DFT results

We ran DFT (r2SCAN) on Sc2MnNi2 in C2/m and found that its density of states within about 0.4 eV of the Fermi energy is 0.714 states/eV per atom and its largest local spin magnetic moment μ_spin is 3.798 μB. We ran rMS-RPBEl on a sheet of CrSeBr in P3m1 (1 layer) (remark: doubtful) and found that its ionization energy is 5.71 eV. We ran HSE06+D3(BJ) on an As-on-S substitution (next to 3 W) in W₃VS₆Se₂ in No. 44 (1/12 substitution) (remark: doubtful: it includes the strain energy of another functional's geometry) and found that its ΔE_sub is 2.57 eV. When a neutral Se vacancy defect in hafnium selenide HfSe in No. 194 (36-atom simulation cell) is calculated with HISS, the density of states within about 0.4 eV of the Fermi energy is 0.263 states/eV per atom. When a neutral C vacancy defect (site 2 of 2) in GeC (germanium carbide) in No. 10 (32-atom simulation cell) is calculated with PBEsol+D3(BJ) (remark: doubtful: the moment doesn't fit the electron count, so bands are partly filled on this k-mesh), the total spin moment ms of the cell is 1.051 μB and the largest local spin magnetic moment μ_spin is 0.482 μB. We ran PET-OMat-S (machine-learned potential) on ordered Hf₂Ge₀.₅Si₀.₅ in No. 124 and found that its ΔEf is -0.69 eV per atom. We ran DFT-PBEsol on Cr₄SbSe₈ in No. 166 and found that its a-axis length is 7.146 Å and its c-axis lattice parameter is 19.78 Å. When a neutral In vacancy defect (13-fold site) in intermetallic Pd₅In₆ in No. 12 (33-atom simulation cell) is calculated with DFT (r2SCAN), the density of states within about 0.4 eV of the Fermi energy is 0.354 states/eV per atom. When intermetallic Ir₂Ni(001) surface in No. 62 (11.8 Å thick film) is calculated with HISS (remark: doubtful: it includes the strain energy of another functional's geometry), the surface energy is 2.78 J m⁻². We ran DFT (r2SCAN) on a neutral B vacancy defect in SrB₂MnO₆ in No. 148 (40-atom cell, chemical potentials of the pure elements) (remark: doubtful) and found that its ΔEf is 9.74 eV. We ran hybrid DFT (HSE06) on intermetallic Nb₄W₃ in No. 166 (remark: doubtful: it includes the strain energy of another functional's geometry) and found that its ΔEf is -0.04 eV per atom. We ran MACE-MPA-0 (machine-learned potential) on intermetallic Ba₆PdAg₅ in No. 65 and found that its ΔEf is -0.28 eV per atom. We ran DFT-PBEsol on intermetallic LaPdCd(101̄0) surface in No. 189 (13.2 Å thick film) and found that its workfunction is 2.98 eV. We ran DFT (r2SCAN) on intermetallic Ta₂Al₃(100) surface in No. 43 (4.6 Å thick film) and found that its mean NN distance is 2.715 Å, its slab thickness between the outermost nuclei is 3.413 Å and its minimum distance between any two atoms is 2.686 Å. We ran DFT-PBEsol on I substituting for S in famatinite Cu3SbS4 in I-42m (1 in 16) and found that its density of states within about 0.4 eV of the Fermi energy is 0.376 states/eV per atom. We ran LAK on a Mg-on-Al substitution in B2 IrAl (1/16 substitution) (remark: doubtful: it includes the strain energy of another functional's geometry) and found that its ΔE_sub is 0.14 eV.